| Compound | Space group | System | Method | ωp,intra [eV] |
|---|---|---|---|---|
| C16 NiZr2 | - | - | r2SCAN, from the optical spectrum | 3.05 |
| GeNbS4 | P-3m1 | - | r2SCAN, from the optical spectrum | 3.08 |
| Sc2NCl2 | P-3m1 | - | r2SCAN+rVV10, from the optical spectrum | 3.38 |
| Li2Hg2Al | I4mm | wavelength: 350, thickness: 10 | PBEsol, from the optical spectrum | 6.83 |
| TaGa2N2 | P6_3/mmc | - | r2SCAN+rVV10, from the optical spectrum | 4.45 |
| AlCuLi | P6_3/mmc | wavelength: 250, thickness: 10 | PBEsol, from the optical spectrum | 6.95 |
| Pd2BeAl | Fm-3m | wavelength: 633, thickness: 10 | PBEsol, from the optical spectrum | 8.11 |
| HgCaLi | P-6m2 | wavelength: 633, thickness: 10 | PBEsol, from the optical spectrum | 5.28 |
| KCu2S2 | Pnma | - | r2SCAN+rVV10, from the optical spectrum | 2.40 |
| Cu3Se2S | Cmcm | - | r2SCAN+rVV10, from the optical spectrum | 3.22 |
| Ga2Cu3Ca | Cmmm | wavelength: 555, thickness: 10 | PBEsol, from the optical spectrum | 6.30 |
| Ca2AuIn | P4/mmm | - | r2SCAN, from the optical spectrum | 5.64 |